Computed values

Re_6 on θ-TaN(0001) terminated by 1 ML NH at the next N sites, lowest heaped or upright form by GGA-PBEsol (remark: an idealized termination) => shortest Re-Re distance within the cluster 2.35 Å, shortest distance to a surface N atom 2.12 Å, net Bader charge on the cluster 1.41 e, net Hirshfeld spin moment on the cluster 1.1 μB, adhesion energy against the free cluster frozen in this shape (positive if bound) 5.03 eV